* InGaZnO₄ in the R3m structure with 25% Sc occupancy of the Ga positions (dopant density 3.1×10²¹ cm⁻³), non-SOC calculation, crystal with distinct Ga and Zn layers, ordered array of charge-neutral dopants, undoped lattice constants from r2SCAN: LAK on r2SCAN geometries (remark: not checked against measurements) no. of free carriers per dopant (host conduction or valence band) 0.00
* InGaZnO₄ in the R3m structure with 25% B occupancy of the In positions (dopant density 3.1×10²¹ cm⁻³), crystalline, Ga and Zn in distinct layers, ordered neutral dopants, lattice constants fixed at pristine r2SCAN values, dopant site symmetry m, SOC neglected: TASK on r2SCAN geometries (remark: not checked against measurements; the host is distorted throughout the cell) no. of free carriers per dopant (host conduction or valence band) 0.00
* Ge (Fd-3m) with Si on 1.85% of the Ge sites (8.1×10²⁰ cm⁻³), periodic array of neutral dopants, at the undoped r2SCAN lattice, no spin-orbit coupling, conduction band edge taken at L: HSE06 on r2SCAN geometries (remark: not checked against measurements) no. of free carriers per dopant (host conduction or valence band) 0.00, theoretical gap between occupied and unoccupied bands of the doped supercell at the sampled k-points 0.750 eV
* Sn-substituted 3C-SiC (F-43m) at a doping level of 1.5×10²¹ atoms/cm³ (3.12% of C lattice positions), neutral dopants arranged periodically, fixed undoped r2SCAN cell, without spin-orbit interaction: r²SCAN (remark: not checked against measurements) no. of free carriers per dopant (host conduction or valence band) 0.00
* SnO₂ (P42/mnm) heavily doped with Ce to 1.7×10²¹ cm⁻³ (6.25% substitution of Sn), neutral dopants arranged periodically, fixed undoped r2SCAN cell, without spin-orbit interaction: r²SCAN (remark: not checked against measurements) no. of free carriers per dopant (host conduction or valence band) 0.00
* B-doped β-Ga₂O₃ (C2/m, 4.17% of Ga sites substituted, 1.6×10²¹ cm⁻³), periodic neutral impurity centers of C1h symmetry, 4 O in the first coordination shell, pristine r2SCAN lattice vectors, non-SOC calculation: r²SCAN (remark: not checked against measurements; another form is close in energy, and other methods may prefer it) no. of free carriers per dopant (host conduction or valence band) 0.00
* ZnO (P63mc) with Sr on 2.78% of the Zn sites (1.2×10²¹ cm⁻³), periodic array of neutral dopants, at the undoped r2SCAN lattice, no spin-orbit coupling: LAK on r2SCAN geometries (remark: not checked against measurements) no. of free carriers per dopant (host conduction or valence band) 0.00
* 2H-MoTe₂:Re (P63/mmc, [Re] = 5.4×10²⁰ cm⁻³, 4.17% of Mo sites), bulk layered crystal, periodic array of neutral dopants, at the undoped r2SCAN+rVV10 lattice, site symmetry mm2, no spin-orbit coupling: TASK on r2SCAN+rVV10 geometries (remark: not checked against measurements; another form is close in energy, and other methods may prefer it; one dopant per cell can't show mixed charge states) no. of free carriers per dopant (host conduction or valence band) 0.00